With rev-vdW-DF2, we obtain for Ir(hfac)(CO)2 adsorbed on Ir(211) precovered with 1.1 hfac per nm² (1.82 nm² cell, hfac: hexafluoroacetylacetonate) (remark: this method missed its lab check on clean surfaces; an adsorbed state may be short-lived) an adsorption energy difference from the bare surface (positive if weaker) of 0.28 eV.
With HSE06 on r2SCAN geometries, we obtain for an O atom (bonded to 2 In and 1 Zn; 3.62 Å from the defect) at an O vacancy (charge 0; the missing O was bonded to 2 In and 2 Ga; nearest metals Ga at 1.8 Å, In at 1.9 Å, Ga at 2.4 Å, In at 2.6 Å and Ga at 3.4 Å) in low-density non-crystalline InGaZnO4 (mass density 5.53 g/cm³) (remark: such values missed their lab check; a learned potential made the glass) a nuclear quadrupole coupling constant C_Q of ¹⁷O of 5.67 MHz.